Si3H4 (P21), non-spin-polarized by DFT-r2SCAN -> density 1.33 g/cm³, cohesive energy 3.30 eV/atom